We ran r2SCAN+rVV10 on a top Y atom (originally bonded to 5 O) carrying 3 Cl (the surface has 3 H on its O atoms) on pristine bixbyite Y<sub>2</sub>O<sub>3</sub>(111) surface (1.94 nm² cell) (remark: a state may be metastable) and found that its outward displacement of the Y atom is -0.03 Å.